{"formula": "iron(III) fluoride", "sg": "Im-3", "xc": "DFT-r2SCAN", "net magnetization [μB/atom]": 0.0}